Computed values

thallium tungstate (Tl2WO4) (C2, no. 5) / r2SCAN+rVV10 / maximum acousto-optic figure of merit M_2 for longitudinal waves: 150.57 10⁻¹⁵ s³/kg / highest value of the Brillouin figure n⁷p²/(ρv): 816 10⁻⁹ m² s/kg / mean refractive index change per unit pressure: 41.56 10⁻³ per GPa / maximum stress-optic constant C: 49.12 per TPa
Sc8Se3S4 (C2/m, no. 12) / r2SCAN meta-GGA / computed band gap: 0.0 eV
Zn2Ni11O13 (Immm, no. 71) / r2SCAN+U / formation enthalpy: -1.3 eV per atom
AgGaTe2 (I-42d) / HSE06+D3 / static dielectric constant: 10; vs experiment: static permittivity = 14.5 (chalcopyrite, along c)
delafossite LaCuO2 / r2SCAN+rVV10 / rigidity modulus: 26 GPa / Young's modulus: 72 GPa
Pb2WO5 (C2/m, no. 12) / HSE06 hybrid DFT / average volume per atom: 18 Å³ per atom
Mg3Ga2Se6 (R3, no. 146) / HSE06 hybrid DFT / magnetic moment: 0.0 μB/atom
As2Te (P-3m1, no. 164) / r2SCAN+D4 / formation enthalpy: 0.1 eV per atom
AgSc5S8 (F-43m, no. 216) / r2SCAN meta-GGA / average volume per atom: 22 Å³ per atom
ordered ZnTe0.75S0.25 (Pmn2_1, no. 31) / HSEsol, of the electrons alone, at long wavelengths / n_max − n_min: 0.030 / n: 2.624
Ti2Si2O7 (C2/m, no. 12) / HSE06 hybrid DFT / high-frequency dielectric constant: 3.40 / min ω_opt(Γ): 152 cm^-1 / highest Γ-point phonon frequency including LO–TO splitting: 1251 cm^-1
HgCd2S3 (Cc, no. 9) / derived from AMSET without the carriers' screening of phonons (r2SCAN's bands fitted to HSE06's, with spin-orbit coupling), and from the phonons' Boltzmann equation (r2SCAN+rVV10) / dimensionless figure of merit at 300 K, optimised over hole concentration, using the computed phonon thermal conductivity: 0.2295
Ti2Si (001) surface (I4/mcm, no. 140) / r2SCAN meta-GGA / surface energy γ: 2.4 J m-2
BaGeTeO6 (P312, no. 149) / HSE06 hybrid DFT / computed minimum direct band gap: 5.19 eV / computed E_g (with SOC): 5.02 eV
Sr7ZrN6 (Pbcn, no. 60) / a photodiode's simulation (drift-diffusion, with HSE06's gap and AMSET on r2SCAN's bands) / PD bandwidth: 3.21 GHz / product of 3 dB bandwidth and QE: 3.21 GHz / J_sat: 288.3 A/cm² / QE (λ = 355 nm): 100 %
Sc2TiO5 (Pnma, no. 62) / r2SCAN meta-GGA / clamped-ion permittivity ε_∞ computed with the r2SCAN functional: 4.99
NaLi2ErI6 (C2, no. 5) / r2SCAN+rVV10 / mass density: 4.66 g/cc / energy above the convex hull of competing phases: 5 meV per atom
Li6ZnGe2 (C2/m, no. 12) / Meep, on r2SCAN / ER of the wire-grid polarizer (WGP) at 248 nm: 20.8 dB / transmittance of the wire-grid polariser at a wavelength of 248 nm: 47 %
BiScO4 (Cmmm, no. 65) / G₀W₀@r2SCAN (with r2SCAN's spin-orbit coupling added) / computed minimum direct band gap (G0W0+SOC): 2.21 eV / computed energy difference between the lowest direct and fundamental quasiparticle gaps (G₀W₀ including spin–orbit coupling): 0.00 eV
Sr3Zn3Al (Cmcm, no. 63) / r2SCAN meta-GGA / rigidity modulus: 20 GPa / Young's modulus: 51 GPa
ScAlCO (R-3m), temperature: 300, grain: 20 / Boltzmann equation in r2SCAN / κ_l,avg (300 K, phonon BTE, r2SCAN): 17.38 W m-1 K-1 / lattice thermal conductivity along the least conductive direction at 300 K (BTE, r2SCAN): 17.10 W m-1 K-1 / anisotropy factor κ_lat(max)/κ_lat(min) at T = 300 K from the BTE with the r2SCAN meta-GGA: 1.02 / ⟨Γ/ω⟩ (phonon BTE, r2SCAN, 300 K): 1.77 % / ratio of coherence conductivity κ_c to total lattice thermal conductivity κ_L at 300 K (BTE with the r2SCAN functional): 1.78 % / r2SCAN orientationally averaged lattice thermal conductivity κ_lat for 20 nm grains at 300 K: 6.03 W m-1 K-1
Mn5Fe3 (Cmmm) / r2SCAN meta-GGA / average volume per atom: 13 Å³ per atom
Hg4In5Te (C2/m, no. 12) / r2SCAN+rVV10 / minimum directional plasma frequency: 5.37 eV / largest plasma energy ħω_p along any direction: 6.56 eV / ω_p,a: 6.56 eV / plasma frequency along the b axis: 6.50 eV / plasma frequency for light polarized along c: 5.40 eV / √⟨v_F²⟩: 9.90 10⁵ m/s
Ho6WO12 (R-3), (0001) surface / r2SCAN meta-GGA (remark: 4f levels left out) / ionization potential: 6.2 eV
TbWFe11 (Imm2, no. 44) / r2SCAN+DMFT at 600 K with a fixed double counting / relative change in ρ at one-tenth of the assumed scattering rate: 7 % / paramagnetic DMFT electronic thermal conductivity at 600 K: 15.2 W m-1 K-1
Ba3FeNb2O9 (C2/m, no. 12) / r2SCAN+U / magnetic moment: 0.0 μB/atom
Pt5B2 (C2/m, no. 12) / r2SCAN meta-GGA / formation enthalpy: -0.1 eV per atom
AgAuO2 (P2_1/c, no. 14), temperature: 300 / HSE06 hybrid DFT / lattice thermal conductivity along the most conductive direction at 300 K from the Boltzmann transport equation with HSE06: 12.03 W m-1 K-1 / average isotopically pure lattice thermal conductivity at 300 K (BTE, HSE06): 8.89 W m-1 K-1 / four-phonon scattering fraction for heat-carrying phonons at 300 K (BTE, HSE06): 20.4 % / phonon mean free path at 50% cumulative lattice thermal conductivity at 300 K (BTE, HSE06): 20.8 nm / a-axis lattice thermal conductivity at 300 K (BTE, HSE06): 7.77 W m-1 K-1 / b-axis lattice thermal conductivity at 300 K (HSE06, phonon BTE): 7.07 W m-1 K-1
Bi2O2(TeO3) (Aem2) / r2SCAN meta-GGA / bulk modulus B: 46 GPa
γ-cobalt metavanadate / r2SCAN+U, with HSE06's ε∞ / static dielectric constant: 15
Sc4O (Cmce, no. 64) / r2SCAN+rVV10 / spectral bandwidth of optical hyperbolicity: 0.00 eV / chroma C*: 7 / L*: 74 / color coordinate a*: -1 / b* value: 7 / minimum plasma frequency over polarization directions: 1.77 eV
MgNi3O6 (P-1, no. 2) / r2SCAN meta-GGA / magnetic moment: 0.0 μB/atom